First-principles data

## interstitially incorporated Ge in amorphous Zr2Al2O7, charge state +4, averaged over the lowest-energy site in each cell
DFT (r2SCAN) results
remark: a learned potential made the glass
q_Bader(Ge): 2.55 e
net spin magnetization: 0.0 μ_B